RPBE gives a single Ru adatom at a B step (with a triangular microfacet), with Ag in every third site of its edge, of Ru(0001) (remark: the same calculation in r2SCAN+rVV10 missed its lab check on metal adatoms; the adatom is metastable, as it's lower once it enters or rearranges the surface; functionals disagree on its spin; the added element's arrangement is assumed) an adsorption energy at the step's foot, from the free atom (negative if bound) of -5.164 eV.